Computed values

[MACE-MPA-0 (machine-learned potential)] monoclinic Hg1 S2 Zn1(010) surface (Cm, no. 8), 3.9 Å film: E_surf = 0.18 J/m²
[PET-OMat-S (machine-learned potential)] tetragonal Th1 Zn4(100) surface (I4/mmm, no. 139), 8.4 Å film: E_surf = 1.19 J/m²